DFT (r2SCAN) gives a neutral Sc vacancy in ScSbO4 (space group C2/c) (24-atom cell) a mean outward shift of the defect site's first shell of neighbours of 0.141 Å and a largest shift of a host atom of 0.248 Å. DFT (r2SCAN) predicts that a neutral Rh vacancy (site 2 of 3) in Sr2Rh4InAs3 (space group P-4m2) (30-atom cell) has a mean outward shift of the defect site's first shell of neighbours of -0.025 Å and a largest shift of a host atom of 0.136 Å. DFT (r2SCAN) gives neutral antisite Po on the Zn sublattice (Po_Zn) in Po1 Zn1 (space group F-43m, #216) (32-atom supercell) a mean outward shift of the defect site's first shell of neighbours of 0.411 Å and a largest shift of a host atom of 0.411 Å. DFT (r2SCAN) predicts that neutral antisite Ni on the Br sublattice (Ni_Br) in Br1 C2 Cs1 N2 Ni1 (space group I4/mmm, #139) (28-atom supercell) (remark: doubtful: the cell, or its vacuum, may be too small for this result) has a mean outward shift of the defect site's first shell of neighbours of -0.251 Å and a largest shift of a host atom of 0.355 Å. hybrid DFT (HSE06) gives a neutral S vacancy (V_S) (site 1 of 3) in Cd1 S3 Se3 Zn5 (space group R3, #146) (24-atom supercell) a mean outward shift of the defect site's first shell of neighbours of 0.051 Å and a largest shift of a host atom of 0.758 Å. DFT (PBEsol) gives a neutral La-on-Zn antisite in CaLa2Zn (space group Immm) (36-atom cell) a mean outward shift of the defect site's first shell of neighbours of 0.132 Å and a largest shift of a host atom of 0.299 Å. r2SCAN+D3(BJ) gives a neutral Ta vacancy (V_Ta) in HfTaSe4 (hafnium tantalum selenide) (space group P-3m1, #164) (36-atom supercell) a mean outward shift of the defect site's first shell of neighbours of -0.022 Å and a largest shift of a host atom of 0.138 Å. DFT (r2SCAN) gives a neutral O vacancy (V_O) in KLi6BiO6 (potassium lithium bismuth oxide) (space group R-3m, #166) (28-atom supercell) a mean outward shift of the defect site's first shell of neighbours of 0.177 Å and a largest shift of a host atom of 0.321 Å.